Simulation summary

crystal & system & method & remark & result \\
\hline
amorphous (B₂O₃)₀.₃₅₂(SiO₂)₀.₅₀₇(Al₂O₃)₀.₀₅₆(CaO)₀.₀₈₅ & - & r2SCAN+rVV10 & a learned potential made the glass & mean Born effective charge of aluminum 2.63 e; mean Born effective charge of boron 2.19 e; mean Born effective charge of calcium 2.32 e; mean Born effective charge of oxygen -1.57 e; mean Born effective charge of silicon 3.21 e \\
amorphous Hf55Ta34Y11 oxide & - & r2SCAN+rVV10 & a learned potential made the glass; this method failed its lab check; its conductivities tend to be low & vibrational thermal conductivity at 100 K in the Allen–Feldman model 0.401 W m⁻¹ K⁻¹; vibrational thermal conductivity at 150 K in the Allen–Feldman model 0.551 W m⁻¹ K⁻¹; vibrational thermal conductivity at 200 K in the Allen–Feldman model 0.665 W m⁻¹ K⁻¹; vibrational thermal conductivity at 250 K in the Allen–Feldman model 0.750 W m⁻¹ K⁻¹; vibrational thermal conductivity at 400 K in the Allen–Feldman model 0.889 W m⁻¹ K⁻¹; vibrational thermal conductivity at 500 K in the Allen–Feldman model 0.933 W m⁻¹ K⁻¹ \\
amorphous (Ta₂O₅)₀.₇₇(TiO₂)₀.₂₃ & - & r2SCAN+rVV10 & a learned potential made the glass & mean Born effective charge of oxygen -2.55 e; mean Born effective charge of tantalum 6.36 e; mean Born effective charge of titanium 5.13 e \\
amorphous B₆₁C₂₁N₁₈ (at.%, ρ = 2.033 g/cm³) & - & r2SCAN+rVV10 & a learned potential made the glass & Cahill-Pohl minimum thermal conductivity at 300 K 1.7 W m⁻¹ K⁻¹; Cahill-Pohl minimum thermal conductivity at high temperature 2.9 W m⁻¹ K⁻¹; longitudinal sound speed cL 11.0 km s⁻¹; vT 6.36 km s⁻¹ \\
amorphous (La₂O₃)₀.₄₇₁(TiO₂)₀.₅₂₉ & - & r2SCAN+rVV10 & a learned potential made the glass & Cahill-Pohl minimum thermal conductivity at 300 K 0.83 W m⁻¹ K⁻¹; Cahill-Pohl minimum thermal conductivity at high temperature 0.92 W m⁻¹ K⁻¹; longitudinal sound speed cL 4.94 km s⁻¹; vT 2.49 km s⁻¹ \\
amorphous (Al₂O₃)₀.₂₆₁(MgO)₀.₄₂₃(Ta₂O₅)₀.₁₄₈(SiO₂)₀.₁₆₉ & - & r²SCAN & a learned potential made the glass & computed band gap including tail states 4.030 eV \\
amorphous W₅₁Ti₄₉ (at.%) & - & r²SCAN & a learned potential made the glass; some cells are partly ordered; this method failed its lab check & combined electronic and vibrational thermal conductivity at 600 K 10.4 W m⁻¹ K⁻¹ \\
amorphous C₅₆Si₄₄ (ρ = 2.537 g/cm³) & - & r2SCAN+rVV10 & a learned potential made the glass; the glass is under strong stress; this method failed its lab check; its conductivities tend to be low & vibrational thermal conductivity at 100 K in the Allen–Feldman model 0.505 W m⁻¹ K⁻¹; vibrational thermal conductivity at 150 K in the Allen–Feldman model 0.789 W m⁻¹ K⁻¹; vibrational thermal conductivity at 200 K in the Allen–Feldman model 0.987 W m⁻¹ K⁻¹; vibrational thermal conductivity at 250 K in the Allen–Feldman model 1.12 W m⁻¹ K⁻¹; vibrational thermal conductivity at 400 K in the Allen–Feldman model 1.32 W m⁻¹ K⁻¹; vibrational thermal conductivity at 500 K in the Allen–Feldman model 1.38 W m⁻¹ K⁻¹ \\
amorphous (La₂O₃)₀.₃₅₈(Al₂O₃)₀.₃₀₈(HfO₂)₀.₃₃₃ & - & r2SCAN+rVV10 & a learned potential made the glass; this method failed its lab check; its conductivities tend to be low & vibrational thermal conductivity at 600 K in the Allen–Feldman model 0.865 W m⁻¹ K⁻¹ \\
silicon lanthanum aluminum oxynitride glass (Si₀.₆₅La₀.₃Al₀.₀₅O₁.₃₅N₀.₃₁₇) & - & r2SCAN+rVV10 & a learned potential made the glass & specific heat capacity in the harmonic approximation at 500 K 0.625 kJ/(kg K); specific heat capacity in the harmonic approximation at 600 K 0.659 kJ/(kg K) \\
amorphous SnO₂–ZnO–In₂O₃ (50.3 mol% SnO₂, 42.8 mol% ZnO, 7 mol% In₂O₃) & - & r2SCAN+rVV10 & a learned potential made the glass; this method failed its lab check; its conductivities tend to be low & vibrational thermal conductivity at 600 K in the Allen–Feldman model 0.892 W m⁻¹ K⁻¹ \\
amorphous N₅₇.₁₄Si₄₂.₈₆ & Hᵢ, average over sites, Fermi level at the valence band maximum, referenced to the H₂ molecule & r²SCAN & the same calculation in HSE06 failed its lab check in oxides; a learned potential made the glass & defect formation enthalpy in charge state +1 -1.27 eV; defect formation enthalpy in charge state 0 0.72 eV; defect formation enthalpy in charge state -1 2.12 eV \\
amorphous Si40Te60 & - & r2SCAN+rVV10 & a learned potential made the glass & specific heat capacity in the harmonic approximation at 100 K 0.176 kJ/(kg K); specific heat capacity in the harmonic approximation at 150 K 0.213 kJ/(kg K); specific heat capacity in the harmonic approximation at 200 K 0.236 kJ/(kg K); specific heat capacity in the harmonic approximation at 250 K 0.250 kJ/(kg K); specific heat capacity in the harmonic approximation at 300 K 0.259 kJ/(kg K); specific heat capacity in the harmonic approximation at 400 K 0.269 kJ/(kg K) \\
amorphous (SiO₂)₀.₇₇(ZnO)₀.₂₃ & - & r2SCAN+rVV10 & a learned potential made the glass; the cells have voids & specific heat capacity in the harmonic approximation at 100 K 0.263 kJ/(kg K); specific heat capacity in the harmonic approximation at 150 K 0.394 kJ/(kg K); specific heat capacity in the harmonic approximation at 200 K 0.501 kJ/(kg K); specific heat capacity in the harmonic approximation at 250 K 0.590 kJ/(kg K); specific heat capacity in the harmonic approximation at 300 K 0.664 kJ/(kg K); specific heat capacity in the harmonic approximation at 400 K 0.776 kJ/(kg K) \\
amorphous Al₀.₅Si₀.₅O₁.₅₅N₀.₁₃ & - & r2SCAN+rVV10 & a learned potential made the glass & specific heat capacity in the harmonic approximation at 100 K 0.243 kJ/(kg K); specific heat capacity in the harmonic approximation at 150 K 0.405 kJ/(kg K); specific heat capacity in the harmonic approximation at 200 K 0.545 kJ/(kg K); specific heat capacity in the harmonic approximation at 250 K 0.661 kJ/(kg K); specific heat capacity in the harmonic approximation at 300 K 0.757 kJ/(kg K); specific heat capacity in the harmonic approximation at 400 K 0.898 kJ/(kg K) \\
amorphous Si65Zn35 oxide & - & r2SCAN+rVV10 & a learned potential made the glass & Cahill-Pohl minimum thermal conductivity at 300 K 0.93 W m⁻¹ K⁻¹; Cahill-Pohl minimum thermal conductivity at high temperature 1.0 W m⁻¹ K⁻¹; longitudinal sound speed cL 4.95 km s⁻¹; vT 2.92 km s⁻¹ \\
amorphous O₆₆.₆₇Te₃₃.₃₃ & Sr_{Te} & HSE06 & this method failed its lab check; a learned potential made the glass; the carrier often lies away from the defect & SD of the (0/-1) level above EV over sites 0.30 eV; SD of the (-1/-2) level above EV over sites 0.10 eV; SD of the (0/-2) level above EV over sites 0.18 eV \\
amorphous Si₄₀N₄₀O₂₀ & electrons trapped by the film itself, site-to-site average & HSE06 & this method missed its lab check in oxides; a learned potential made the glass; often inside a band & E_vert(-1→-2) referenced to the valence band maximum 5.33 eV; E_CBM − ε_vert(-1→-2) -0.64 eV \\
amorphous (HfO₂)₀.₆₈₂(Al₂O₃)₀.₀₉₁(ZrO₂)₀.₁₈₂(Ta₂O₅)₀.₀₄₅ & - & r2SCAN+rVV10 & a learned potential made the glass & specific heat capacity in the harmonic approximation at 100 K 0.127 kJ/(kg K); specific heat capacity in the harmonic approximation at 150 K 0.194 kJ/(kg K); specific heat capacity in the harmonic approximation at 200 K 0.247 kJ/(kg K); specific heat capacity in the harmonic approximation at 250 K 0.288 kJ/(kg K); specific heat capacity in the harmonic approximation at 300 K 0.318 kJ/(kg K); specific heat capacity in the harmonic approximation at 400 K 0.357 kJ/(kg K) \\
amorphous (HfO₂)₀.₈₈₃(Ta₂O₅)₀.₁₁₇ & - & r2SCAN+rVV10 & a learned potential made the glass & specific heat capacity in the harmonic approximation at 100 K 0.118 kJ/(kg K); specific heat capacity in the harmonic approximation at 150 K 0.174 kJ/(kg K); specific heat capacity in the harmonic approximation at 200 K 0.217 kJ/(kg K); specific heat capacity in the harmonic approximation at 250 K 0.250 kJ/(kg K); specific heat capacity in the harmonic approximation at 300 K 0.274 kJ/(kg K); specific heat capacity in the harmonic approximation at 400 K 0.306 kJ/(kg K) \\
amorphous As31Ge17Se29Te23 & - & r2SCAN+rVV10 & a learned potential made the glass & specific heat capacity in the harmonic approximation at 100 K 0.202 kJ/(kg K); specific heat capacity in the harmonic approximation at 150 K 0.239 kJ/(kg K); specific heat capacity in the harmonic approximation at 200 K 0.256 kJ/(kg K); specific heat capacity in the harmonic approximation at 250 K 0.265 kJ/(kg K); specific heat capacity in the harmonic approximation at 300 K 0.271 kJ/(kg K); specific heat capacity in the harmonic approximation at 400 K 0.276 kJ/(kg K) \\
amorphous Ge₄₁As₂₈Te₃₁ (at.%) & - & r2SCAN+rVV10 & a learned potential made the glass & specific heat capacity in the harmonic approximation at 100 K 0.200 kJ/(kg K); specific heat capacity in the harmonic approximation at 150 K 0.235 kJ/(kg K); specific heat capacity in the harmonic approximation at 200 K 0.251 kJ/(kg K); specific heat capacity in the harmonic approximation at 250 K 0.260 kJ/(kg K); specific heat capacity in the harmonic approximation at 300 K 0.264 kJ/(kg K); specific heat capacity in the harmonic approximation at 400 K 0.269 kJ/(kg K) \\
amorphous Al54Hf26Si12Y8 oxide & - & r2SCAN+rVV10 & a learned potential made the glass & specific heat capacity in the harmonic approximation at 100 K 0.160 kJ/(kg K); specific heat capacity in the harmonic approximation at 150 K 0.259 kJ/(kg K); specific heat capacity in the harmonic approximation at 200 K 0.343 kJ/(kg K); specific heat capacity in the harmonic approximation at 250 K 0.411 kJ/(kg K); specific heat capacity in the harmonic approximation at 300 K 0.463 kJ/(kg K); specific heat capacity in the harmonic approximation at 400 K 0.535 kJ/(kg K) \\
amorphous Si55C45 at 2.476 g/cm³ & - & r2SCAN with HSE06's shift & a learned potential made the glass; this method failed a lab check: refractive index & refractive index at 633 nm 3.161 \\